When Sr4Pd8Bi3Sb (Fmm2) is calculated with r2SCAN meta-GGA, the density of states within about 0.4 eV of the Fermi energy is 0.440 states/eV per atom. When MgPd2Zn (P4/mmm) (P4/mmm order with 33% unlike pairs) is calculated with r2SCAN meta-GGA (remark: doubtful: the k-mesh, or the interpolation on it, may be too coarse), the density of states within about 0.4 eV of the Fermi energy is 0.330 states/eV per atom. When Nb9 Ta2 (#12) (uniaxial strain ε = +1.5% along [001]) is calculated with r2SCAN meta-GGA, the density of states within about 0.4 eV of the Fermi energy is 1.378 states/eV per atom, the strain energy per atom is 1.428 meV per atom and the axial stress under uniaxial loading (tensile positive) is 1.535 GPa. We ran DFT (PBEsol) on Ag1 Al3 Ni8 (#187) (remark: doubtful: the average over energy may be far from the value at the Fermi level itself, and can even change the other way) and found that its density of states within about 0.4 eV of the Fermi energy is 0.904 states/eV per atom. When NbW3S3Se5 (P3m1) (at 2 GPa) is calculated with r²SCAN+D3(BJ), the density of states within about 0.4 eV of the Fermi energy is 0.213 states/eV per atom. When Ge6 Pb1 Si5 (#156) is calculated with MS2, the density of states within about 0.4 eV of the Fermi energy is 0.141 states/eV per atom. When Mg1 Ni6 Sc1 Ti4 (#139) (uniaxial strain ε = -1.6% along [110]) is calculated with mBEEF, the density of states within about 0.4 eV of the Fermi energy is 0.898 states/eV per atom. We ran DFT (PBEsol) on Ta4ReWMnFe (Pmm2) and found that its density of states within about 0.4 eV of the Fermi energy is 0.588 states/eV per atom, its spin polarization ratio near the Fermi energy is 13.58 % and its largest atomic spin magnetic moment is 0.619 μB.